DFT results

Within PET-OMat-S (machine-learned potential), GaSnZr6 [P-6m2] is found to have a bulk modulus B of 96 GPa.

Within SevenNet-l3i5 (machine-learned potential), Ge2Ni3PtSi2 [Pm] is found to have an enthalpy of formation of -0.47 eV/atom.

Within PBE+U, Ba3O9SnTi2 [Cmmm] (sheared by +1.12% between the [010] and [100] axes) (remark: doubtful) is found to have a directionally averaged hole effective mass (harmonic mean) of 1.167 m_0.

Within r2SCAN, ZrSSe [P21/m] (remark: doubtful: it includes the strain energy of another functional's geometry) is found to have an enthalpy of formation of -1.67 eV/atom.

Within optB88-vdW, Ge6SSe2Te3 [C2] (remark: doubtful: it includes the strain energy of another functional's geometry) is found to have an enthalpy of formation of -0.23 eV/atom.

Within PBEsol, Rb6AuCuO2 [P-6m2] (+1.2% biaxial strain in the (0001) plane) is found to have an out-of-plane strain ε⊥ for the (0001) orientation of -0.122 %.

Al4As2NP [R3m] was studied in PET-OMat-S (machine-learned potential), where its bulk modulus B equals 82 GPa.

Within LDA (VWN), CoMo2 [Fm-3m] is found to have a DOS near EF (about ±0.2 eV) of 1.253 states/eV per atom and an average Fermi velocity of 3.445 10⁵ m/s.

Within PBE, FeNi2O4 [Fd-3m] (remark: doubtful: a missing or small moment may come from starting with too little spin, or none) is found to have a DOS near EF (about ±0.4 eV) of 0.814 states/eV per atom.

Se8TaTiW2 [Pmm2] was studied in PBE+D3(BJ), where its enthalpy of formation equals -0.69 eV/atom.

Within PET-MAD-S 1.6 (machine-learned potential), AsGaInSb [Pmm2] (under biaxial strain of +1.5% in the (001) plane) is found to have a lowest ω_opt(Γ) (< 0 if imaginary) of 58.66 cm^-1.

Within LDA, Br5IRb2SnSr [Pmmm] (under 2 GPa) is found to have an atomic volume of 36.4 Å^3/atom.